Computed values

AlSb (F-43m), Te on Sb's site at the Al core of the 30° Shockley partial, Burgers vector 1/6⟨112⟩, line along ⟨110⟩, glide plane (111), core structure: glide set, with its core atoms paired along the line, one defect per 17.5 Å of line | dielectric-dependent r2SCAN hybrid on r2SCAN geometries (remark: the same calculation in r2SCAN missed its lab check in Si; includes the potential of a charged line, which depends on the cell) | dislocation binding energy of the defect with charge +1, positive if attractive: 0.35 eV
SiC (P6$_{3}$mc, no. 186), Li_i at the C-terminated core of the 30° Shockley partial of a basal-plane dislocation, 4H polytype, Burgers vector 1/3⟨1-100⟩, line along ⟨11-20⟩, glide plane (0001), core structure: glide set, with its core atoms paired along the line, one defect per 12.3 Å of line | dielectric-dependent r2SCAN hybrid on r2SCAN geometries (remark: the same calculation in r2SCAN missed its lab check in Si) | dislocation binding energy of the defect with charge +1, positive if attractive: 0.51 eV
Ta (Im-3m), Os on Ta's site at the 1/2⟨111⟩ screw dislocation, Burgers vector 1/2⟨111⟩, line along ⟨111⟩, one defect per 8.5 Å of line | RPBE on PBEsol geometries (remark: the same calculation in r2SCAN missed its lab check; only the best place tried, as it's hardly bound or is repelled) | defect–dislocation binding energy, positive for attraction: -0.03 eV
Au (Fm$\bar{3}$m, no. 225), substitutional Y on the Au site at the 1/2⟨110⟩ 60° dislocation, 1/2⟨110⟩(111) slip system, dislocation line along ⟨110⟩, one defect every 8.7 Å along the dislocation | RPBE on PBEsol geometries (remark: the same calculation in r2SCAN missed its lab check in other metals) | defect–dislocation binding energy, positive for attraction: 0.23 eV
GaSb (F$\bar{4}$3m, no. 216), P_Sb at the Sb core of the 90° Shockley partial dislocation, Burgers vector 1/6⟨112⟩, line along ⟨110⟩, glide plane (111), core structure: glide set, with the double-period reconstruction, one defect per 17.3 Å of line | r2SCAN (remark: this method missed its lab check in Si) | E$_{b}$ to the dislocation (E$_{b}$ > 0 attractive), E$_{F}$ − E$_{VBM}$ = 0.07 eV: 0.39 eV | E$_{b}$ to the dislocation (E$_{b}$ > 0 attractive), E$_{F}$ − E$_{VBM}$ = 0.35 eV: 0.39 eV
Mo (Im-3m), Ar on Mo's site at the ⟨100⟩ edge dislocation, Burgers vector ⟨100⟩, line along ⟨011⟩, glide plane (011), one defect per 8.9 Å of line | RPBE on PBEsol geometries (remark: the same calculation in r2SCAN missed its lab check in other metals) | defect–dislocation binding energy, positive for attraction: 3.30 eV
Si (Fd$\bar{3}$m, no. 227), Be dopant on the Si lattice site at the Shockley partial with 30° between its line and Burgers vector, Burgers vector 1/6⟨112⟩, line along ⟨110⟩, glide plane (111), core structure: glide set, with its core atoms paired along the line, one defect per 15.4 Å of line | dielectric-dependent r2SCAN hybrid on r2SCAN geometries (remark: the same calculation in r2SCAN missed its lab check) | binding energy to the dislocation (positive = attractive) for a mid-gap Fermi level, charge state -1 at the core and -2 in the bulk: 0.45 eV
BAs (F$\bar{4}$3m, no. 216), Li_i at the 90° B-core Shockley partial, Burgers vector 1/6⟨112⟩, line along ⟨110⟩, glide plane (111), core structure: glide set, with the double-period reconstruction, one defect per 13.5 Å of line | dielectric-dependent r2SCAN hybrid on r2SCAN geometries (remark: the same calculation in r2SCAN missed its lab check in Si; includes the potential of a charged line, which depends on the cell) | dislocation binding energy of the defect with charge +1, positive if attractive: 1.05 eV
Ge (Fd$\bar{3}$m, no. 227), Au substituting for Ge at the Lomer dislocation, Burgers vector 1/2⟨110⟩, line along ⟨110⟩, glide plane (001), core structure: 5/7 ring, one defect per 16.1 Å of line | HSE06 on r2SCAN geometries (remark: the same calculation in r2SCAN missed its lab check in Si; a lower bound; may be much too strong, as the cell's other dislocations add to the shear; an electronic state is unsure; the crystal between the cell's cores is strongly sheared) | defect–dislocation binding energy (>0 attractive), Fermi level 12% up the band gap, core charge -1, bulk charge +1: 0.92 eV
Zr (P6$_{3}$/mmc, no. 194), Zr-site Mn at an ⟨a⟩ edge dislocation of the prismatic slip system, b = 1/3⟨11-20⟩, line direction [0001], slip plane (1$\bar{1}$00), one defect per 10.2 Å of dislocation line | PBEsol (remark: the same calculation in r2SCAN missed its lab check in other metals) | defect–dislocation binding energy, positive for attraction: 0.76 eV
GaAs (F-43m), Au on Ga's site at the As core of the perfect 60° dislocation, Burgers vector 1/2⟨110⟩, line along ⟨110⟩, glide plane (111), core structure: glide set, with a 5/7 ring and a single period, one defect per 16.0 Å of line | dielectric-dependent r2SCAN hybrid on r2SCAN geometries (remark: the same calculation in r2SCAN missed its lab check in Si) | binding energy to the dislocation (positive = attractive) for a mid-gap Fermi level, charge state 0 at the core and -1 in the bulk: 1.16 eV
GaP (F$\bar{4}$3m, no. 216), As_Ga at the Ga core of the 30° Shockley partial dislocation, Burgers vector 1/6⟨112⟩, line along ⟨110⟩, glide plane (111), core structure: glide set, with its core atoms paired along the line, one defect per 15.4 Å of line | HSE06 on r2SCAN geometries (remark: the same calculation in r2SCAN missed its lab check in Si; includes the potential of a charged line, which depends on the cell) | binding energy to the dislocation (positive = attractive) for a mid-gap Fermi level, charge state +2 at the core and +1 in the bulk: 1.65 eV | dislocation binding energy of the defect with charge +2, positive if attractive: 1.97 eV | dislocation binding energy of the defect with charge +1, positive if attractive: 1.53 eV
ZnSe (F$\bar{4}$3m, no. 216), Cu_i at the 30° Zn-core Shockley partial, Burgers vector 1/6⟨112⟩, line along ⟨110⟩, glide plane (111), core structure: glide set, unreconstructed, one defect per 16.0 Å of line | HSE06 on r2SCAN geometries (remark: the same calculation in r2SCAN missed its lab check in Si; only the best place tried, as it's hardly bound or is repelled; includes the potential of a charged line, which depends on the cell) | dislocation binding energy of the defect with charge +1, positive if attractive: -0.06 eV
AlAs (F$\bar{4}$3m, no. 216), Fe_Al at the Al core of the 90° Shockley partial dislocation, Burgers vector 1/6⟨112⟩, line along ⟨110⟩, glide plane (111), core structure: glide set, with the double-period reconstruction, one defect per 16.1 Å of line | dielectric-dependent r2SCAN hybrid on r2SCAN geometries (remark: the same calculation in r2SCAN missed its lab check in Si; includes the potential of a charged line, which depends on the cell) | binding energy to the dislocation (positive = attractive) for a mid-gap Fermi level, charge state +1 at the core and -1 in the bulk: 0.82 eV
BP (F$\bar{4}$3m, no. 216), Mn_B substitutional defect at a 30° Shockley partial with P core, Burgers vector 1/6⟨112⟩, line along ⟨110⟩, glide plane (111), core structure: glide set, with its core atoms paired along the line, one defect per 12.8 Å of line | HSE06 on r2SCAN geometries (remark: the same calculation in r2SCAN missed its lab check in Si) | E$_{b}$ to the dislocation (E$_{b}$ > 0 attractive), E$_{F}$ − E$_{VBM}$ = 0.16 eV: 1.86 eV | E$_{b}$ to the dislocation (E$_{b}$ > 0 attractive), E$_{F}$ − E$_{VBM}$ = 1.68 eV: 2.26 eV
C (Fd$\bar{3}$m, no. 227), N on an interstitial site at the Shockley partial with a 90° angle between Burgers vector and dislocation line, Burgers vector 1/6⟨112⟩, line along ⟨110⟩, glide plane (111), core structure: glide set, with the double-period reconstruction, one defect per 10.1 Å of line | HSE06 on r2SCAN geometries (remark: the same calculation in r2SCAN missed its lab check in Si; the core shifts or is rebuilt, so it depends on the defects' spacing) | binding energy to the dislocation (positive = attractive) for a mid-gap Fermi level, charge state +1 at the core and 0 in the bulk: 5.62 eV | dislocation binding energy of the defect with charge +1, positive if attractive: 7.57 eV | dislocation binding energy of the defect with charge 0, positive if attractive: 5.45 eV | dislocation binding energy of the defect with charge -1, positive if attractive: 6.29 eV
InP (F$\bar{4}$3m, no. 216), Be substituting for In at an undissociated screw dislocation, Burgers vector 1/2⟨110⟩, line along ⟨110⟩, core structure: glide set, reconstructed with a double period, one defect per 16.7 Å of line | dielectric-dependent r2SCAN hybrid on r2SCAN geometries (remark: the same calculation in r2SCAN missed its lab check in Si) | binding energy to the dislocation (positive = attractive) for a mid-gap Fermi level, charge state +1 at the core and -1 in the bulk: 0.68 eV
AlN (P6$_{3}$mc, no. 186), C replacing N at a mixed edge–screw threading dislocation with an a+c Burgers vector, 1/3⟨11-23⟩(1$\bar{1}$00) slip system, dislocation line along [0001], lowest-energy core configuration found, 1 defect per 10.0 Å of dislocation length | HSE06 on r2SCAN geometries (remark: the same calculation in r2SCAN missed its lab check in Si; may not be converged with the cell's size) | E$_{b}$ to the dislocation (E$_{b}$ > 0 attractive), E$_{F}$ − E$_{VBM}$ = 1.35 eV: 2.97 eV | E$_{b}$ to the dislocation (E$_{b}$ > 0 attractive), E$_{F}$ − E$_{VBM}$ = 4.15 eV: 1.09 eV
GaN (P63mc), Ti on Ga's site at the threading mixed (a+c) dislocation, Burgers vector 1/3⟨11-23⟩, line along [0001], glide plane (1-100), lowest core structure found, one defect per 10.4 Å of line | HSE06 on r2SCAN geometries (remark: the same calculation in r2SCAN missed its lab check in Si; may not be converged with the cell's size) | dislocation binding energy of the defect with charge +1, positive if attractive: 1.00 eV